Computed values

- baddeleyite-type HfO2, lanthanum-sulfur pair (LaHf–SO), charge -1, on the O site with 3 Hf at 2.04 to 2.14 Å, atom: Hf with 6 O at 2.06 to 2.23 Å and 1 S at 2.42 Å, 2.4 Å from the defect: DFT (r2SCAN) Bader charge of Hf (ground state) 2.54 e, change in the Bader charge of Hf (from the perfect crystal) -0.11 e